Simulation summary

Formula  System  Functional  Remark  Result
N-precovered Rh(111) (6.0 × 10¹⁴ N cm⁻²): N2* → 2 N*  surface cell area 1.01 nm²  harmonic transition-state theory on RPBE//rev-vdW-DF2  the layer rearranges into a lower form than its reference; the layer has a lower arrangement that the search missed  log10 of the backward rate constant in s⁻¹ (300 °C, per site at unit coverages) -2.1
surface dissociation step H2(ad) → 2 H(ad) on iridium(111) with a pre-existing iodine coverage of 6.8 atoms per nm²  surface cell area 1.03 nm²  harmonic transition-state theory on rev-vdW-DF2  this method missed its lab check on clean surfaces' barriers; getting through the layer probably has a higher barrier; no saddle was found on the path  log10 of the backward rate constant in s⁻¹ (300 °C, per site at unit coverages) 12.1; log10 of the reaction probability per collision from the gas (300 °C, if the layer doesn't block it) -3.0
breakup of surface-bound CHCHCCHC into surface-bound CHCCCHC and H fragments on (021)-oriented, Si-terminated C49 TiSi2 (crystal axes chosen so that a < c < b)  -  harmonic transition-state theory on rev-vdW-DF2  this method missed its lab check on barriers; the surface itself rearranges; the saddle has no imaginary mode on a rigid slab  log10 of the backward rate constant in s⁻¹ (300 °C, per site at unit coverages) 2.3
the reaction SiClF3* → SiF3* + Cl* on Si-terminated Mo3Si(110)  -  harmonic transition-state theory on RPBE//rev-vdW-DF2  -  log10 of the backward rate constant in s⁻¹ (300 °C, per site at unit coverages) 2.0; log10 of the reaction probability per collision from the gas (300 °C) -11.7
elementary step Mo(NH2)Cl2* → Mo(NH2)Cl* + Cl* on β-Mo2N(001) (Mo/N termination)  -  harmonic transition-state theory on RPBE//rev-vdW-DF2  the program warned about an electronic state  log10 of the backward rate constant in s⁻¹ (300 °C, per site at unit coverages) 10.4
cyclo[C(CH)CCCHCH]* → CHC(C)CHCHC* on the Si-terminated (111) slab of NiSi2  -  harmonic transition-state theory on optB88-vdW//rev-vdW-DF2  the same calculation in rev-vdW-DF2 missed its lab check on barriers; the surface itself rearranges; the saddle has no imaginary mode on a rigid slab  log10 of the backward rate constant in s⁻¹ (300 °C) 2.9
surface reaction MoO2I2_ads → MoO2I_ads + I_ads on Mo(110) with 8.9 × 10¹⁴ cm⁻² of preadsorbed C  surface cell area 1.12 nm²  harmonic transition-state theory on rev-vdW-DF2  this method missed its lab check on clean surfaces' barriers; the surface itself rearranges; the layer rearranges into a higher form than its reference, and a lower one may exist; the layer has a lower arrangement that the search missed; may include a further rebuilding of the surface; the products may have a lower form, or attract  log10 of the backward rate constant in s⁻¹ (300 °C, per site at unit coverages) 11.0
the reaction cyclo[C(C)CCHC(CC)CHCH]* → CCHC(CC)CHCHCC* on Ru(0001) precovered with 9.8 O per nm²  1.02 nm² cell  harmonic transition-state theory on optB88-vdW//rev-vdW-DF2  the same calculation in rev-vdW-DF2 missed its lab check on clean surfaces' barriers; the layer rearranges into a higher form than its reference, and a lower one may exist; an adsorbed state may be short-lived  log10 of the backward rate constant in s⁻¹ (300 °C) 6.8
CHOH* → COH* + H* on the Sc/Si-terminated ScSi(010) surface (lattice constants c < a < b)  -  harmonic transition-state theory on rev-vdW-DF2  this method missed its lab check on barriers; the program warned about an electronic state  log10 of the backward rate constant in s⁻¹ (300 °C, per site at unit coverages) 5.3
dissociation of Al(Me-amd)I* into AlI* and Me-amd* on Al/Rh-terminated RhAl(110)  Me-amd: N,N'-dimethylacetamidinate  harmonic transition-state theory on rev-vdW-DF2  this method missed its lab check on barriers; DFT didn't follow the whole path  log10 of the backward rate constant in s⁻¹ (300 °C, per site at unit coverages) 11.2
Al(CH3)3F(a) → Al(CH3)3(a) + F(a) on the W(110) facet  -  harmonic transition-state theory on r2SCAN+rVV10//rev-vdW-DF2  the same calculation in rev-vdW-DF2 missed its lab check on barriers; only an estimate, as no saddle converged  log10 of the backward rate constant in s⁻¹ (300 °C, per site at unit coverages) 10.7
the reaction Al(CH3)2Cl* + CuI* → Al(CH3)2ClI* + Cu* on Al-terminated θ-CuAl2(001)  -  harmonic transition-state theory on optB88-vdW//rev-vdW-DF2  the same calculation in rev-vdW-DF2 missed its lab check on barriers; the surface itself rearranges; only an estimate, as no saddle converged  log10 of the backward rate constant in s⁻¹ (300 °C, per site at unit coverages) 8.2